DFT results

wurtzite zinc oxide, ruthenium-on-zinc substitution, charge +3, spin 1/2, about Cs symmetry, nucleus: Ru with 5 O at 1.77 to 2.08 Å, part of the defect and with the most spin; DD-PBE0 on HSE06 geometries (remark: not checked against measurements); quadrupole coupling eQVzz/h of ¹⁰¹Ru: -286 MHz